Simulation summary

Calculations on the etch step CH3F(g) → CH3 (on 1 N) + F (on 1 Ga) (CH3F breaking its C-F bond) on GaN(10-10) (clean surface) (cell area 0.99 nm²) with r2SCAN+rVV10 yield an energy of the highest occupied state of the initial slab, referenced to vacuum of -5.88 eV, an E_LUMO (slab, before reaction, vs. vacuum) of -3.96 eV and a change in outward dipole moment per cell from the initial surface to the transition state of 0.27 e Å. With r2SCAN with half a core hole, we obtain for an O atom (neighbours Ga at 1.82 Å (which has 4 O), Ga at 1.93 Å (5 O), In at 2.20 Å (5 O)) in amorphous In-Ga-O with In:Ga = 1:1 (defect-free, melt-quenched sample 2, broadened by 1 eV, energy scale aligned to the experimental peak of ZnO) (remark: such values missed their lab check; a learned potential made the glass) an onset energy of the oxygen K-edge NEXAFS spectrum at the 0.25 Mb level of 532.41 eV, a center of mass of the O K-edge XAS spectrum between 528 and 548 eV of 539.20 eV, a position of the 1st of 4 absorption peaks at the O K edge of 535.2 eV, a photon energy of O K-edge absorption peak 2 of 4 of 539.8 eV, an O K-edge photoabsorption peak location (no. 3 of 4) of 541.4 eV and an O K-edge XAS peak position (4th of 4 peaks) of 545.2 eV.